Simulation summary

| Crystal | Symmetry | Case | Functional | Remark | Result |
|---|---|---|---|---|---|
| α-quartz SiO2 | P3221 | Ga on Si's site, in its lowest form at each charge | HSEsol | the supercell may bias an open shell's anisotropy; not checked against measurements | lowest diagonal component of the elastic dipole tensor in its principal axes, for charge state +1 and a Fermi level at the valence band edge (positive if it swells the crystal) -2.4 eV; middle eigenvalue of the elastic dipole tensor, charge state +1, E_F at the valence band maximum (positive for lattice expansion) 2.0 eV; P_max(q = +1, E_F = E_VBM), largest eigenvalue of the elastic dipole tensor (positive = expansion) 3.8 eV |
| diamond cubic elemental silicon | - | B-Mn pair (B(Si)–Mn(i)), charge +1, spin 5/2, about C3v symmetry, nucleus: Si with 4 Si at 2.36 to 2.42 Å and 1 Mn at 2.82 Å, 2.82 Å from the atom with the most spin, mean of 3 alike | PBEsol on HSE06 geometries | - | spin density integrated over the atom's Voronoi cell 0.051 electrons |
| gaseous TaMe | - | - | r2SCAN-D4//PBE0-D3(BJ) | - | energy of the quintet relative to the triplet 4.4 kJ/mol; spin-state splitting E_BS-singlet − E_triplet 10.3 kJ/mol |
| hexagonal GaN (gallium(III) nitride) | P6_3mc, #186 | substitutional In on the Ga site at a pure-screw threading dislocation (b = c), Burgers vector [0001], line along [0001], lowest core structure found, one defect per 10.4 Å of line | r²SCAN | this method missed its lab check in Si | binding energy to the dislocation in charge state 0 (positive = attractive) 0.68 eV |
| monoclinic HfO2(001) sandwiched between Ti3AlC(001) electrodes | - | Al on Hf's site (2.8 Å into the monoclinic HfO2(001) from the electrode's outer plane; nearest its centre are Al at 0.0 Å, O at 1.8 Å and O at 1.8 Å) in a stack | PBEsol on r2SCAN geometries | atoms' shifts narrowly missed their lab check; one small model of the interface; the stack's own moments are left out | defect-induced initial-state Hf 4f core-level shift for one atom 3.5 Å from the defect center -0.14 eV; defect-induced initial-state Hf 4f core-level shift for one atom 3.6 Å from the defect center 0.04 eV; defect-induced initial-state O 1s core-level shift for one atom 3.7 Å from the defect center -0.02 eV |
| freestanding 1T-PtS2 monolayer with one S adatom | - | - | HSE | the defect holds the carrier little better than the perfect sheet does; such values missed their lab check | (0/-1) level relative to the valence band maximum 2.86 eV; (0/-1) level's depth below the conduction band minimum -0.17 eV; CTL (0/-1) w.r.t. vacuum -4.16 eV |
| an antiparallel bilayer of HfSe2 on ZrSe2 in AbC AcB stacking | - | sites lettered from the bottom, anions in capitals, strained to a common lattice | rev-vdW-DF2 | not checked against measurements | valence band maximum with respect to the top-surface vacuum level -5.588 eV; CBM vs. vacuum (top surface) -5.242 eV |
| Σ55 (756)[11-2] symmetric tilt grain boundary in bcc Mo | - | - | r²SCAN | - | radius of the largest interstitial hole, to the nearest nucleus 2.17 Å |